DFT results

junction between InP and In0.1875Al0.5625Ga0.25As grown on InP(001); HSE06+SOC; conduction band offset (In0.1875Al0.5625Ga0.25As relative to InP): 0.364 eV; valence band offset (InP relative to In0.1875Al0.5625Ga0.25As): -0.253 eV; computed energy gap of InP: 1.384 eV; computed energy gap of In0.1875Al0.5625Ga0.25As: 1.495 eV
junction between Ge and ZnSe grown on ZnSe(110); HSE06+SOC (remark: this method failed a lab check: barrier for electrons); conduction band offset (ZnSe relative to Ge): 0.053 eV; vs experiment: the interface of Ge with ZnSe: conduction band offset 0.51 eV (in size, average value, amorphous and crystalline Ge, photoemission)
junction between AlAs and In0.75Ga0.25P grown on GaAs(001); HSE06+SOC; conduction band offset (In0.75Ga0.25P relative to AlAs): -0.199 eV; valence band offset (AlAs relative to In0.75Ga0.25P): -0.157 eV; computed energy gap of AlAs: 1.971 eV; computed energy gap of In0.75Ga0.25P: 1.615 eV
junction between In0.0625Al0.875Ga0.0625As and In0.3125Ga0.6875P grown on GaAs(001); HSE06+SOC; conduction band offset (In0.3125Ga0.6875P relative to In0.0625Al0.875Ga0.0625As): 0.085 eV; valence band offset (In0.0625Al0.875Ga0.0625As relative to In0.3125Ga0.6875P): -0.041 eV; computed energy gap of In0.0625Al0.875Ga0.0625As: 1.917 eV; computed energy gap of In0.3125Ga0.6875P: 1.960 eV
InP/MgS0.25Se0.75 on InP(110); HSE06+SOC (remark: this method failed a lab check: barrier for electrons); conduction band offset (MgS0.25Se0.75 relative to InP): 0.771 eV
junction between In0.875Ga0.125P and InP grown on InP(110); HSE06+SOC; conduction band offset (InP relative to In0.875Ga0.125P): 0.033 eV; valence band offset (In0.875Ga0.125P relative to InP): 0.038 eV; computed energy gap of In0.875Ga0.125P: 1.314 eV; computed energy gap of InP: 1.384 eV
junction between AlP and In0.25Al0.6875Ga0.0625P grown on GaP(001); HSE06+SOC; conduction band offset (In0.25Al0.6875Ga0.0625P relative to AlP): 0.117 eV; valence band offset (AlP relative to In0.25Al0.6875Ga0.0625P): -0.295 eV; computed energy gap of AlP: 2.204 eV; computed energy gap of In0.25Al0.6875Ga0.0625P: 2.026 eV
junction between β-Al0.5Ga1.5O3 and β-AlIn0.5Ga0.5O3 grown on β-Al0.5Ga1.5O3(001); a dielectric-dependent hybrid+SOC; conduction band offset (β-AlIn0.5Ga0.5O3 relative to β-Al0.5Ga1.5O3): -0.280 eV; computed energy gap of β-Al0.5Ga1.5O3: 5.547 eV; computed energy gap of β-AlIn0.5Ga0.5O3: 5.142 eV
β-In0.25Ga1.75O3/β-AlGaO3 on β-Ga2O3(010); a dielectric-dependent hybrid+SOC; conduction band offset (β-AlGaO3 relative to β-In0.25Ga1.75O3): 1.287 eV; computed energy gap of β-In0.25Ga1.75O3: 4.846 eV; computed energy gap of β-AlGaO3: 6.116 eV
junction between Si0.96875Ge0.03125 and Si0.78125Ge0.21875 grown on Si(001); HSE06+SOC; conduction band offset (Si0.78125Ge0.21875 relative to Si0.96875Ge0.03125): 0.056 eV; valence band offset (Si0.96875Ge0.03125 relative to Si0.78125Ge0.21875): -0.198 eV; computed energy gap of Si0.96875Ge0.03125: 1.097 eV; computed energy gap of Si0.78125Ge0.21875: 0.956 eV
In0.125Ga0.875Sb/AlAs0.25Sb0.75 on AlAs0.25Sb0.75(001); HSE06+SOC; conduction band offset (AlAs0.25Sb0.75 relative to In0.125Ga0.875Sb): 0.302 eV; valence band offset (In0.125Ga0.875Sb relative to AlAs0.25Sb0.75): 0.681 eV; computed energy gap of In0.125Ga0.875Sb: 0.491 eV; computed energy gap of AlAs0.25Sb0.75: 1.473 eV
junction between Al0.0625Ga0.9375P and Al0.5625Ga0.4375P grown on GaP(001); HSE06+SOC; conduction band offset (Al0.5625Ga0.4375P relative to Al0.0625Ga0.9375P): -0.305 eV; valence band offset (Al0.0625Ga0.9375P relative to Al0.5625Ga0.4375P): 0.291 eV; computed energy gap of Al0.0625Ga0.9375P: 2.225 eV; computed energy gap of Al0.5625Ga0.4375P: 2.211 eV